DFT results

At the PBEsol+SOC level, trigonal strontium iron antimonide (SrFe$_{2}$Sb$_{2}$) (space group P$\bar{3}$m1, No. 164) shows a density of states N(E) averaged over approximately E$_{F}$ ± 0.2 eV of 0.642 states/eV per atom, a largest local magnetic moment (spin contribution) of 2.380 Bohr magnetons and a largest magnitude of the atomic orbital moment μ$_{L}$ of 0.087 Bohr magnetons.
According to rVV10, VSTe (space group P-6m2) has a density of states N(E) averaged over approximately E$_{F}$ ± 0.2 eV of 0.752 states/eV per atom, a spin polarisation in the vicinity of the Fermi level of -36.40 %, an isotropic shear modulus μ (Hill approximation) of 14.03 GPa, an E$_{VRH}$ of 37.68 GPa, an elastic constant C$_{11}$ of 77.04 GPa and an elastic constant C$_{12}$ of 53.59 GPa.
According to SCAN, LaIrGa3 (space group I4mm) (on the lattice of LaNiGa3) has a density of states N(E) averaged over approximately E$_{F}$ ± 0.2 eV of 0.512 states/eV per atom.
At the rMS-RPBEl level, rhombohedral yttrium tin carbide (Y$_{2}$SnC) (space group R$\bar{3}$m, No. 166) shows a density of states N(E) averaged over approximately E$_{F}$ ± 0.2 eV of 0.298 states/eV per atom and a Fermi-surface average of v$_{F}$ of 6.205 10⁵ m/s.
At the AM05 level, tetragonal La-Ga compound LaGa$_{2}$ (space group I4$_{1}$/amd, No. 141) shows a density of states N(E) averaged over approximately E$_{F}$ ± 0.2 eV of 0.725 states/eV per atom.
At the DFT-r2SCAN level, tetragonal V-Ir-Al compound V$_{2}$Ir$_{3}$Al (space group P4/mmm, No. 123) shows a density of states N(E) averaged over approximately E$_{F}$ ± 0.2 eV of 0.744 states/eV per atom, an unscreened plasma energy averaged over polarisation directions of 5.710 eV, a ħω_p,ab of 6.043 eV, an intraband plasma frequency ω$_{p}$ (E ∥ c) of 4.976 eV, a bulk resistivity × MFP, directional mean of 8.114 10⁻¹⁶ Ω m² and a basal-plane resistivity scaling figure of merit (ρ$_{0λ}$) of 6.839 10⁻¹⁶ Ω m².
According to HISS, hexagonal tungsten nitride (WN) (space group P$\bar{6}$2m, No. 189) (cell parameters taken from TaN) has a density of states N(E) averaged over approximately E$_{F}$ ± 0.2 eV of 0.692 states/eV per atom.
At the DFT-PBEsol level, VRh2Pt (space group P4/mmm) (remark: doubtful: the average over energy may be far from the value at the Fermi level itself, and can even change the other way) shows a density of states N(E) averaged over approximately E$_{F}$ ± 0.2 eV of 1.033 states/eV per atom.
At the OFR2 level, PdCoO$_{2}$ delafossite (+1.6% biaxial (10$\bar{1}$0) strain at constant perpendicular cell length) shows a density of states N(E) averaged over approximately E$_{F}$ ± 0.2 eV of 0.177 states/eV per atom and a Fermi-surface average of v$_{F}$ of 4.876 10⁵ m/s.
At the r2SCAN+SOC level, Zr2NbC2 (space group C2/c) (on the lattice of Ta2NbC2) shows a density of states N(E) averaged over approximately E$_{F}$ ± 0.2 eV of 0.460 states/eV per atom.
At the DFT (LDA) level, tetragonal W-Ru-Ni compound WRuNi$_{2}$ (space group P4/mmm, No. 123) shows a density of states N(E) averaged over approximately E$_{F}$ ± 0.2 eV of 0.679 states/eV per atom and a Fermi-surface average of v$_{F}$ of 2.913 10⁵ m/s.
According to WC, rhombohedral lanthanum yttrium silicide (LaY$_{2}$Si$_{6}$) (space group R$\bar{3}$m, No. 166) has a density of states N(E) averaged over approximately E$_{F}$ ± 0.2 eV of 0.628 states/eV per atom.
According to HSE06+D3(BJ), trigonal Hf$_{2}$Se$_{3}$Te (space group P3m1, No. 156) (-2.25% strain along [1$\bar{1}$00], no Poisson relaxation) has a density of states N(E) averaged over approximately E$_{F}$ ± 0.2 eV of 0.134 states/eV per atom, an E$_{strained}$ − E$_{unstrained}$ of 4.727 meV/atom and an axial stress under uniaxial loading (tensile positive) of -2.845 GPa.
At the HSE12 level, trigonal vanadium chromium carbide (VCrC) (space group P3m1, No. 156) (cell parameters taken from HfCrC) shows a density of states N(E) averaged over approximately E$_{F}$ ± 0.2 eV of 0.604 states/eV per atom and a Fermi-surface average of v$_{F}$ of 3.561 10⁵ m/s.
At the r2SCAN+SOC level, BaCa (space group Fd-3m) (on the lattice of BaSr) shows a density of states N(E) averaged over approximately E$_{F}$ ± 0.2 eV of 1.336 states/eV per atom.
According to DFT-r2SCAN, cubic Ti-Ni-Pb compound TiNi$_{2}$Pb (space group Fm$\bar{3}$m, No. 225) has a density of states N(E) averaged over approximately E$_{F}$ ± 0.2 eV of 0.603 states/eV per atom and a Fermi-surface average of v$_{F}$ of 3.475 10⁵ m/s.
According to DFT-PBEsol, MgAgCu (space group P4/nmm) (remark: doubtful: it relaxed to a cell whose proportions differ from the given one's by over 8%) has a density of states N(E) averaged over approximately E$_{F}$ ± 0.2 eV of 0.299 states/eV per atom, an unscreened plasma energy averaged over polarisation directions of 7.802 eV, a ħω_p,ab of 7.896 eV, an intraband plasma frequency ω$_{p}$ (E ∥ c) of 7.611 eV, a bulk resistivity × MFP, directional mean of 9.126 10⁻¹⁶ Ω m² and a basal-plane resistivity scaling figure of merit (ρ$_{0λ}$) of 8.741 10⁻¹⁶ Ω m².
According to BLYP, hexagonal niobium ruthenium silicide (NbRuSi) (space group P$\bar{6}$m2, No. 187) has a density of states N(E) averaged over approximately E$_{F}$ ± 0.2 eV of 0.580 states/eV per atom and a Fermi-surface average of v$_{F}$ of 4.932 10⁵ m/s.
According to DFT-HSE06, orthorhombic tantalum boride (TaB) (space group Cmcm, No. 63) (uniaxial [001] strain of +0.75%) has a density of states N(E) averaged over approximately E$_{F}$ ± 0.2 eV of 0.187 states/eV per atom, a Fermi-surface average of v$_{F}$ of 7.314 10⁵ m/s, an E$_{strained}$ − E$_{unstrained}$ of 0.951 meV/atom and an axial stress under uniaxial loading (tensile positive) of 3.726 GPa.
According to TPSS, Hf4IrAu (space group P4/mmm) (+3% uniaxial strain along [001]) has a density of states N(E) averaged over approximately E$_{F}$ ± 0.2 eV of 0.517 states/eV per atom.
According to DFT (LDA), tetragonal Cd-Ag-Cu compound CdAgCu (space group I4mm, No. 107) has a density of states N(E) averaged over approximately E$_{F}$ ± 0.2 eV of 0.275 states/eV per atom and a Fermi-surface average of v$_{F}$ of 12.36 10⁵ m/s.
According to BEEF-vdW, rhombohedral Mg-Rh-Cu compound Mg$_{4}$Rh$_{3}$Cu (space group R$\bar{3}$m, No. 166) has a density of states N(E) averaged over approximately E$_{F}$ ± 0.2 eV of 0.349 states/eV per atom.
At the DFT-r2SCAN level, orthorhombic Si$_{3}$C (space group Pmn2$_{1}$, No. 31) (-1.5% biaxial (100) strain at constant perpendicular cell length) shows a density of states N(E) averaged over approximately E$_{F}$ ± 0.2 eV of 0.058 states/eV per atom, an E$_{strained}$ − E$_{unstrained}$ of 8.058 meV/atom and a mean in-plane normal stress in the tension-positive convention of -6.000 GPa.
At the DFT-r2SCAN level, Nb2PtPd (space group P4/mmm) shows a density of states N(E) averaged over approximately E$_{F}$ ± 0.2 eV of 0.674 states/eV per atom, an unscreened plasma energy averaged over polarisation directions of 6.559 eV, a ħω_p,ab of 6.570 eV, an intraband plasma frequency ω$_{p}$ (E ∥ c) of 6.537 eV, a bulk resistivity × MFP, directional mean of 7.981 10⁻¹⁶ Ω m² and a basal-plane resistivity scaling figure of merit (ρ$_{0λ}$) of 7.852 10⁻¹⁶ Ω m².
According to DFT-HSE06, Mo2Si (space group I4/mcm) (+3.6% shear strain between [100] and [001]) has a density of states N(E) averaged over approximately E$_{F}$ ± 0.2 eV of 0.581 states/eV per atom, an E$_{strained}$ − E$_{unstrained}$ of 8.342 meV/atom and a shear stress σ$_{s}$ of 5.459 GPa.
At the rVV10 level, MnCoSe2 (space group P-4m2) (remark: doubtful) shows a density of states N(E) averaged over approximately E$_{F}$ ± 0.2 eV of 0.984 states/eV per atom, a Fermi-surface average of v$_{F}$ of 1.796 10⁵ m/s, a spin polarisation in the vicinity of the Fermi level of -1.74 %, an isotropic shear modulus μ (Hill approximation) of 19.45 GPa, an E$_{VRH}$ of 48.82 GPa and an elastic constant C$_{11}$ of 85.74 GPa.
At the DFT-PBEsol level, hexagonal Ta-Ir-Al compound TaIrAl (space group P$\bar{6}$2m, No. 189) shows a density of states N(E) averaged over approximately E$_{F}$ ± 0.2 eV of 0.389 states/eV per atom, an isotropic shear modulus μ (Hill approximation) of 105.8 GPa, an E$_{VRH}$ of 276.0 GPa, an elastic constant C$_{11}$ of 388.2 GPa, an elastic constant C$_{12}$ of 203.8 GPa and an elastic constant C$_{13}$ of 140.1 GPa.
At the DFT (LDA) level, hexagonal hafnium zinc nitride (Hf$_{2}$ZnN) (space group P6$_{3}$/mmc, No. 194) (at 1.5 gigapascals) shows a density of states N(E) averaged over approximately E$_{F}$ ± 0.2 eV of 0.409 states/eV per atom.
According to DFT (LDA), rhombohedral In$_{3}$Al$_{2}$N$_{2}$As$_{3}$ (space group R3m, No. 160) (cell parameters taken from In$_{3}$Al$_{2}$N$_{2}$P$_{3}$) has a density of states N(E) averaged over approximately E$_{F}$ ± 0.2 eV of 0.071 states/eV per atom.
According to DFT-HSE06, WAl (space group P4/nmm) has a density of states N(E) averaged over approximately E$_{F}$ ± 0.2 eV of 0.298 states/eV per atom and a Fermi-surface average of v$_{F}$ of 6.620 10⁵ m/s.
According to PBEsol+SOC, orthorhombic TaGeSi (space group Fdd2, No. 43) has a density of states N(E) averaged over approximately E$_{F}$ ± 0.2 eV of 0.283 states/eV per atom.
At the HISS level, Al3BN2As2 (space group P3m1) shows a density of states N(E) averaged over approximately E$_{F}$ ± 0.2 eV of 0.037 states/eV per atom.